Computed values

low-density non-crystalline InGaZnO4 (mass density 5.53 g/cm³), O atom (bonded to 2 Ga and 1 Zn; 3.45 Å from the defect) at an O vacancy (charge +2; the missing O was bonded to 2 In and 1 Ga; nearest metals In at 2.4 Å, In at 2.5 Å, Ga at 2.9 Å, Ga at 3.0 Å and Zn at 3.1 Å) by r2SCAN meta-GGA (remark: such values missed their lab check; a learned potential made the glass) → ¹⁷O quadrupolar coupling constant C_Q -5.08 MHz, electric-field-gradient (EFG) asymmetry η 0.76